crystal & space group & case & functional & result & experiment \\
\hline
Mg$_3$SbP & Pba2, no. 32 & - & r2SCAN+rVV10 & density ρ 2.99 g/cm3; energy relative to competing phases 25 meV/atom; atomization energy per atom 2.98 eV/atom & - \\
FeSb$_3$O$_6$ & Ia$\bar{3}$, no. 206 & - & r2SCAN+U+rVV10 & density ρ 6.06 g/cm3; energy relative to competing phases 377 meV/atom & - \\
In$_2$RuO$_5$ & C2/c, no. 15 & - & r²SCAN & density ρ 7.25 g/cm3; energy relative to competing phases 115 meV/atom; atomization energy per atom 4.65 eV/atom & - \\
Sr$_3$O$_2$(SO$_4$) & P2$_1$/c, no. 14 & - & r²SCAN & density ρ 4.17 g/cm3; energy relative to competing phases 44 meV/atom; atomization energy per atom 5.14 eV/atom & - \\
Y$_4$O$_5$ & P2, no. 3 & no spin & r²SCAN & density ρ 4.79 g/cm3; atomization energy per atom 6.94 eV/atom & - \\
aluminium antimonide & - & - & r2SCAN+rVV10 & density ρ 4.23 g/cm3; energy relative to competing phases -238 meV/atom; atomization energy per atom 3.51 eV/atom & density = 4.26 g/cm³ (300 K), cohesive energy = 652 kJ/mol (heats of formation) \\
Nb$_2$Se$_5$ & C2/m, no. 12 & - & r2SCAN+rVV10 & density ρ 6.09 g/cm3; energy relative to competing phases 65 meV/atom; atomization energy per atom 4.69 eV/atom; DOS at E$_F$ 0.20 per eV per atom & - \\
Mg2Ti3 & P-3m1 & - & r²SCAN & density ρ 3.33 g/cm3; energy relative to competing phases 88 meV/atom; atomization energy per atom 3.41 eV/atom; DOS at E$_F$ 0.76 per eV per atom & - \\
Mn$_2$FeGa$_7$N$_{10}$ & P$\bar{4}$m2, no. 115 & - & GGA-PBEsol & density ρ 6.11 g/cm3; energy relative to competing phases 58 meV/atom; DOS at E$_F$ 0.19 per eV per atom & - \\
TcMn$_2$Fe & Pmmm, no. 47 & - & r²SCAN & density ρ 8.10 g/cm3; energy relative to competing phases 83 meV/atom; atomization energy per atom 4.28 eV/atom; DOS at E$_F$ 0.80 per eV per atom & - \\
CrIr2O7 & Cmc21 & - & r2SCAN+rVV10 & density ρ 8.50 g/cm3; energy relative to competing phases 114 meV/atom; atomization energy per atom 5.06 eV/atom; DOS at E$_F$ 0.36 per eV per atom & - \\
Mo$_3$NH$_2$ & P$\bar{6}$m2, no. 187 & - & r²SCAN & density ρ 9.26 g/cm3; energy relative to competing phases -22 meV/atom; atomization energy per atom 4.65 eV/atom; DOS at E$_F$ 0.30 per eV per atom & - \\